## Fr2NaAlF6 (space group Fm-3m)
DFT (r2SCAN) results
remark: doubtful
hole mass (harmonic mean over directions): 3.189 m_e

## rhombohedral Zn$_{7}$S$_{2}$Se$_{2}$Te$_{3}$ (space group R3m)
DFT (PBEsol) results
hole mass (harmonic mean over directions): 0.237 m_e
shear modulus (Hill average): 27.16 GPa
Young's modulus (Hill average): 70.71 GPa
elastic constant C11: 100.9 GPa
elastic constant C12: 39.80 GPa